When Ge2ZrHfO6 (space group Pmm2, No. 25) is calculated with GGA-PBEsol, the formation energy is -2.31 eV per atom. When CuSe (space group Cmcm) (-0.8% biaxial strain in the (001) plane) is calculated with GGA-PBEsol, the density of states within about 0.4 eV of the Fermi level is 0.338 states/eV per atom and the energy relative to the unstrained cell is 2.063 meV/atom. When IrIn6Si2O8 (space group Fm-3m) (-3.6% biaxial strain in the (001) plane) is calculated with revTPSS (remark: doubtful), the density of states within about 0.4 eV of the Fermi level is 0.141 states/eV per atom. When RuCoNiGe6 (space group P3m1, No. 156) is calculated with r²SCAN (remark: doubtful: it includes the strain energy of another functional's geometry), the formation energy is -0.07 eV per atom. When ScInN2 (space group P4/mmm, No. 123) is calculated with LDA, the shear modulus (Hill average) is 127.6 GPa, the Young's modulus (Hill average) is 318.0 GPa, the elastic constant C11 is 405.2 GPa, the elastic constant C12 is 96.14 GPa and the elastic constant C13 is 135.2 GPa. We ran GGA-PBEsol on Al2PAs (space group R3m) (+1% biaxial strain in the (0001) plane, other dimensions held) and found that its static dielectric constant is 11.2. When Al5P2As3 (space group R3m, No. 160) (biaxial ε∥ = -1%, (0001) plane) is calculated with GFN1-xTB (tight binding), the volume is 21.2 Å³ per atom. We ran GGA-PBEsol on PtCoO2 delafossite (remark: doubtful) and found that its density of states within about 0.2 eV of the Fermi level is 0.161 states/eV per atom.